When a surface Hf atom (bonded to 5 O and F, and to Cl of the adsorbate; 3.4 Å below the adsorbate-free surface's top heavy atom) beside intact adsorbed ZrCl4 on a-HfO2 with F coverage of 6.7 nm⁻² (adsorption density 0.84 nm⁻²) is calculated with PBEsol ΔSCF on r2SCAN+rVV10 geometries (remark: its lab check passed, but had no case like this; one small patch, and a learned potential made the glass; the surface is metastable, as it has a lower form; a bond of the surface opens; less sure for a transition metal in a compound), the ΔBE(Hf 4f7/2) vs. the substrate peak is 0.54 eV.